Formula; Space group; Case; Theory; Remark; Result
orthorhombic intermetallic Hf4PdCu; No. 65; -; PBEsol; -; volume per atom 18.5 A^3/atom
triclinic InP3O9; No. 2; temperature: 300; HSE06; -; HSE06 lattice thermal conductivity κ_lat in the c direction at 300 K from the phonon Boltzmann equation 2.80 W/m·K
MnTaO4; P2/c; temperature: 300; r²SCAN; without scattering by spins; "phonon thermal conductivity κph in the direction where it is highest, from the Boltzmann equation with r2SCAN at 300 K 10.57 W/m·K; r2SCAN-BTE orientationally averaged lattice thermal conductivity at 300 K in the isotopically pure limit 8.66 W/m·K; κph,a (300 K, r2SCAN BTE) 9.12 W/m·K; b-axis κl at T = 300 K obtained by solving the BTE with the r²SCAN functional 8.09 W/m·K; c-axis phonon thermal conductivity κph at T = 300 K (Boltzmann transport equation, r²SCAN meta-GGA) 8.53 W/m·K"
monoclinic Rb2MoO4; -; -; r2SCANh; -; low-frequency dielectric constant 6.4
monoclinic zirconium zinc oxide Zr4Zn2O; No. 12; -; anisotropic Eliashberg theory in PBEsol; -; superconducting transition temperature from anisotropic Eliashberg theory 5.5 K
orthorhombic CuInTeS; No. 24; -; r2SCAN with independent particles and HSE06's gap; -; "difference in optical absorption threshold between polarizations 0.04 eV; electronic contribution to the relative permittivity at the independent-particle level 8.84; theoretical maximum solar cell efficiency for a film 500 nm thick 30.3 %; absorption coefficient at 589 nm 7.44 per μm"
tetragonal CaHBr; No. 129; -; optB86b-vdW; -; net magnetization 0.00 μ_B/atom
2H-CuAlO2; -; temperature: 300, mass of: Al, mass: 69.7; Boltzmann equation in r2SCAN, with Al's mass set to 69.7; -; "κl,avg (300 K, BTE, r2SCAN, mass of one element modified) 48.96 W/m·K; lattice thermal conductivity along the most conductive direction at 300 K (BTE, r2SCAN, atomic mass of one element changed) 67.76 W/m·K; κ_lat along the lowest-conductivity axis (T = 300 K, BTE, r²SCAN, mass of one atomic species changed) 39.56 W/m·K; κL,max/κL,min at 300 K (r²SCAN, BTE, mass of one element modified) 1.71; isotopically pure average lattice thermal conductivity at 300 K (r2SCAN, BTE, one element's mass changed) 49.33 W/m·K; average frequency-normalised phonon broadening at 300 K from Boltzmann transport in r2SCAN with a modified mass for one element 1.39 %"
tetragonal barium lanthanum tungsten oxide Ba2LaWO6; No. 128; -; r²SCAN; -; "crystal density 7.19 g/cc; decomposition energy ΔEd (compound minus competing phases) 66 meV/atom; crystal binding energy relative to isolated atoms 6.32 eV per atom"
Cu2CdSiS4; Pmn21; temperature: 300, bands: hse06, carriers: holes, doping: 19; r2SCAN's bands fitted to HSE06's (with spin-orbit coupling); -; SOC-included HSE06 gap of the input bands 2.33 eV
HfTa2; P63/mmc; (11-20) surface; r²SCAN; -; surface energy per unit area 2.28 J/m2
monoclinic nickel manganese oxide Ni2Mn3O8; No. 12; -; HSE06; -; "phonon mean free path at 50% cumulative lattice thermal conductivity at 300 K (BTE, HSE06) 106.7 nm; τ_4ph⁻¹/τ_tot⁻¹ for heat-carrying phonons at T = 300 K (HSE06, Boltzmann equation) 3.2 %"
trigonal magnesium aluminum sulfide Mg2Al2S5; No. 164; -; r2SCAN+rVV10; -; net magnetization 0.00 μ_B/atom
orthorhombic rubidium terbium oxide Rb5TbO4; No. 59; -; full matrix elements in PBEsol, on HSE06's bands; -; electron mobility calculated with full electron–phonon matrix elements 34 cm²/(V s)
Sr2ZnAsN; P21/m; temperature: 300; Boltzmann equation in the hybrid HSE06; -; "direction-averaged lattice thermal conductivity κ_lat at 300 K from the HSE06 phonon BTE 3.43 W/m·K; lattice thermal conductivity along the least conductive direction at 300 K (BTE, HSE06) 2.33 W/m·K; κL,max/κL,min at 300 K (HSE06, BTE) 2.00; mean relative phonon linewidth at 300 K (BTE, HSE06) 1.73 %; off-diagonal fraction κOD/κL at 300 K from phonon Boltzmann transport at the HSE06 level 3.71 %"
hexagonal indium titanium nitride InTi3N2; No. 194; -; r2SCAN+DMFT at 600 K with no U on the anions; -; "DMFT optical spectral weight below 0.5 eV relative to band theory 101 %; visible light transmittance of a 10 nm film (DMFT) 26.1 %; DMFT solar absorptance of a flat metal surface 40 %; DMFT absorption coefficient at 633 nm 72.5 per μm; DMFT-calculated reflectivity R at λ = 633 nm 60 %; Eg from paramagnetic DMFT optics 0.0 eV"
tetragonal Bi2O2Te(112) surface; No. 139; -; r²SCAN; -; IP 4.69 eV
orthorhombic V10Ge3Si3; No. 42; wavelength: 800, thickness: 10; PBEsol, for the best-conducting or the mean polarisation; above a zero of ε1 at 0.16 eV that is too damped to count; lowest plasmon energy ħω_p (highest-conductivity or averaged polarization) 20.07 eV
Ti2AlSi3; Amm2; wavelength: 300, thickness: 10; PBEsol; -; "plasma energy (minimum over polarisation directions) 2.67 eV; principal plasma energy ratio ħω_p,mid/ħω_p,max 0.70; 300 nm reflectivity 51 %; −ε′/ε″ (300 nm) 0.00; L* value 77; CIE a* 0.00"
rhombohedral intermetallic Mg4Pt2Cd; No. 166; -; r²SCAN; -; "spin polarization of the current (negative for minority spin) 0.00 %; ħω_p (minimum over directions) 3.91 eV; maximum plasma frequency over all directions 5.88 eV; ρλ 14.4 10⁻¹⁶ Ω m²; resistivity–mean free path product along the most favorable axis 12.4 10⁻¹⁶ Ω m²; ρ0λ along the worst transport axis 21.4 10⁻¹⁶ Ω m²"
triclinic PbCuAsO4; No. 2; -; HSEsol; -; formation energy per atom -1.19 eV per atom
monoclinic sodium aluminum titanium oxide NaAlTi3O8; No. 8; -; HSE06; -; formation energy per atom -3.05 eV per atom
MgInGaO4; R3m; (11-23) surface; r²SCAN; -; surface energy per unit area 1.58 J/m2
orthorhombic (CH3NH3)2HgBr4; No. 64; -; HSE06+D3; -; net magnetization 0.00 μ_B/atom